DFT results

According to r2SCAN+U, MnF₂ in P2₁/c has a crystallographic density Dx of 4.20 g cm⁻³ and a decomposition energy ΔEd (compound minus competing phases) of 11 meV/atom. In experiments on MnF2 (P42/mnm), the density is 3.98 g/cm³ (given as specific gravity).
At the r2SCAN level, PtK₂F₆ in P3̄m1 shows a crystallographic density Dx of 4.88 g cm⁻³, a decomposition energy ΔEd (compound minus competing phases) of -73 meV/atom and a cohesive energy per atom of 3.79 eV per atom.
According to r2SCAN+rVV10, MgAu6Sb in P4/mmm has a crystallographic density Dx of 15.29 g cm⁻³, a cohesive energy per atom of 3.59 eV per atom and a N(EF) of 0.257 per eV per atom.
At the r2SCAN+U level, FeTaO4 in Cmmm shows a crystallographic density Dx of 7.45 g cm⁻³ and a decomposition energy ΔEd (compound minus competing phases) of 33 meV/atom.
At the r2SCAN level, Th2MnAl4 in Cmcm shows a crystallographic density Dx of 6.69 g cm⁻³, a decomposition energy ΔEd (compound minus competing phases) of 28 meV/atom, a cohesive energy per atom of 4.63 eV per atom and a N(EF) of 0.21 per eV per atom.
At the PBE level, Sc₃AlB₄O₁₂ in R32 shows a crystallographic density Dx of 3.16 g cm⁻³, a decomposition energy ΔEd (compound minus competing phases) of 179 meV/atom and a cohesive energy per atom of 6.67 eV per atom.
At the r2SCAN level, AlAu₃ in Pm3̄m shows a crystallographic density Dx of 15.27 g cm⁻³, a decomposition energy ΔEd (compound minus competing phases) of 89 meV/atom, a cohesive energy per atom of 3.63 eV per atom and a N(EF) of 0.29 per eV per atom.
According to r2SCAN, Ga₂CuPt₅ in I4/mmm (NM calculation) has a crystallographic density Dx of 16.85 g cm⁻³, a cohesive energy per atom of 5.23 eV per atom and a N(EF) of 0.383 per eV per atom.
According to r2SCAN, Ni₃Mn₂Sb₂ in Pn3̄m has a crystallographic density Dx of 8.23 g cm⁻³, a decomposition energy ΔEd (compound minus competing phases) of 120 meV/atom, a cohesive energy per atom of 3.86 eV per atom and a N(EF) of 0.58 per eV per atom.
According to r2SCAN, OsHfP in P6̄2m has a crystallographic density Dx of 14.72 g cm⁻³, a decomposition energy ΔEd (compound minus competing phases) of 15 meV/atom, a cohesive energy per atom of 6.91 eV per atom and a N(EF) of 0.62 per eV per atom.
At the PBE level, Zn2(NH3)H(BH4)2(NH2) in P1 shows a crystallographic density Dx of 1.33 g cm⁻³, a decomposition energy ΔEd (compound minus competing phases) of 79 meV/atom and a cohesive energy per atom of 3.02 eV per atom.
At the vdW-DF3-opt2 level, Bi2InGaO6 in Cm shows a crystallographic density Dx of 7.95 g cm⁻³ and a decomposition energy ΔEd (compound minus competing phases) of 56 meV/atom.